{"formula": "C12H8Cl2N4Ni", "sg": "Fdd2", "xc": "r2SCAN+rVV10", "site moments (Ni) [μB]": 1.58, "site moments (Cl) [μB]": 0.12}
{"formula": "Cd(HF2)2", "sg": "Fddd", "xc": "DFT (r2SCAN)", "mean Bader charge (Cd) [e]": 1.58, "mean Bader charge (H) [e]": 0.74, "mean Bader charge (F) [e]": -0.77}
{"formula": "Cs2Cu(SeO3)2", "sg": "C2/m", "xc": "r2SCAN shifted to the HSE06 gap", "refractive index at long wavelengths": 1.74, "electronic permittivity": 3.02, "refractive index at 589 nm": 1.79, "birefringence at long wavelengths": 0.164, "birefringence at 589 nm": 0.201, "Abbe number": 15}
{"formula": "MnTi(PO4)2", "sg": "P2_1/m", "xc": "r2SCAN+U", "elastic constant (C44) [GPa]": 41.1, "elastic constant (C55) [GPa]": 37.1, "elastic constant (C66) [GPa]": 26.2, "elastic constant (C15) [GPa]": -2.7, "elastic constant (C25) [GPa]": 6.3, "elastic constant (C35) [GPa]": -19.9}
{"formula": "TlAg6O8(NO3)", "sg": "Fmm2", "xc": "DFT (r2SCAN)", "plasma frequency [eV]": 1.78, "rms Fermi velocity [×10⁵ m/s]": 1.91, "resistivity times mean free path [×10⁻¹⁶ Ω m²]": 32.0, "lowest plasma frequency [eV]": 1.72, "highest plasma frequency [eV]": 1.81, "resistivity times mean free path along best axis [×10⁻¹⁶ Ω m²]": 30.5}
{"formula": "Mg7Au2Sn", "sg": "I4/mmm", "xc": "DFT (r2SCAN)", "colour CIELAB (L*)": 86, "colour CIELAB (a*)": -4, "colour CIELAB (b*)": -4, "colour CIELAB (C*)": 6}
{"formula": "YNi2Ga3", "sg": "P6/mmm", "xc": "DFT (r2SCAN)", "absorption of a small sphere in water (400 to 700 nm) [μm²/μm³]": 19, "absorption of a small sphere in water (700 to 1350 nm) [μm²/μm³]": 6.5}
{"formula": "LiMgPdF6", "sg": "P42nm", "xc": "hybrid DFT (HSE06)", "sizes of the largest moments within atomic spheres (Pd) [μB]": 0.62}
{"formula": "Sr2SnBi4", "sg": "P-4m2", "xc": "r2SCAN+rVV10", "reflectance (450 nm) [%]": 53, "reflectance (550 nm) [%]": 38, "reflectance (633 nm) [%]": 43, "reflectance (650 nm) [%]": 46}
{"formula": "Dy2AlGe2", "sg": "P4/mbm", "xc": "DFT (r2SCAN)", "bulk modulus [GPa]": 87}
{"formula": "Al2GeSe", "sg": "I-42d", "xc": "DFT (r2SCAN)", "elastic constant (C11) [GPa]": 92.9, "elastic constant (C12) [GPa]": 49.3, "elastic constant (C13) [GPa]": 45.5, "elastic constant (C33) [GPa]": 99.6, "elastic constant (C44) [GPa]": 45.2, "elastic constant (C66) [GPa]": 48.6}
{"formula": "Pd3PtSn", "sg": "Pnma", "xc": "DFT (r2SCAN)", "plasma frequency [eV]": 3.30, "rms Fermi velocity [×10⁵ m/s]": 4.13, "resistivity times mean free path [×10⁻¹⁶ Ω m²]": 20.7, "lowest plasma frequency [eV]": 2.89, "highest plasma frequency [eV]": 3.64, "resistivity times mean free path along best axis [×10⁻¹⁶ Ω m²]": 18.3}
{"formula": "La3Cu4In7", "sg": "C2/m", "xc": "DFT (r2SCAN)", "mean Bader basin volume (La) [Å³]": 23.5, "mean Bader basin volume (Cu) [Å³]": 18.8, "mean Bader basin volume (In) [Å³]": 24.5}
{"formula": "Ta12V", "sg": "R-3m", "xc": "DFT (r2SCAN)", "reflectance (450 nm) [%]": 57, "reflectance (550 nm) [%]": 60, "reflectance (633 nm) [%]": 61, "reflectance (650 nm) [%]": 61}
{"formula": "SbCl5", "sg": "P2_1/c", "xc": "r2SCAN+rVV10", "mean Bader basin volume (Sb) [Å³]": 12.6, "mean Bader basin volume (Cl) [Å³]": 29.8}
{"formula": "CaAgAu2Zn4", "sg": "R-3m", "xc": "DFT (r2SCAN)", "interband ε2 (3 eV)": 6.6, "interband ε2 (5 eV)": 5.0}
{"formula": "La2CuN", "sg": "Cmcm", "xc": "DFT (r2SCAN)", "mean Bader charge (La) [e]": 1.40, "mean Bader charge (Cu) [e]": -0.96, "mean Bader charge (N) [e]": -1.83}
{"formula": "WMoS4", "sg": "Cmm2", "xc": "r2SCAN+rVV10", "hole mass (along a) [m_e]": 0.68, "hole mass (along b) [m_e]": 0.78, "hole mass (along c) [m_e]": 0.89}
{"formula": "Mg2Ag5Al", "sg": "Pbam", "xc": "DFT (r2SCAN)", "states at the Fermi level per eV per atom of its element (Ag 4d)": 0.035, "states at the Fermi level per eV per atom of its element (Al 3p)": 0.44}
{"formula": "AgV2(PO4)3", "sg": "R-3c", "xc": "r2SCAN+U", "net moment [μB/atom]": 0.00}
{"formula": "LiGaF4", "sg": "Cmmm", "xc": "DFT (r2SCAN)", "electrons per atom (filled shells, Ga 4s)": 0.4, "band centre from the valence band top (filled shells, Ga 4s) [eV]": -5.01, "electrons per atom (filled shells, Ga 4p)": 0.6, "band centre from the valence band top (filled shells, Ga 4p) [eV]": -3.12, "electrons per atom (filled shells, F 2p)": 5.7, "band centre from the valence band top (filled shells, F 2p) [eV]": -1.64}
{"formula": "In6GaSn", "sg": "P-1", "xc": "DFT (r2SCAN)", "elastic constant (C11) [GPa]": 51.6, "elastic constant (C12) [GPa]": 37.2, "elastic constant (C13) [GPa]": 39.2, "elastic constant (C22) [GPa]": 60.7, "elastic constant (C23) [GPa]": 36.3, "elastic constant (C33) [GPa]": 51.9}
{"formula": "Ni3Fe4(PO4)6", "sg": "P-1", "xc": "r2SCAN+U", "largest spin moment within a sphere [μB]": 3.96}
{"formula": "BaSr5", "sg": "P-62m", "xc": "DFT (r2SCAN)", "magnetisation [T]": 0.002}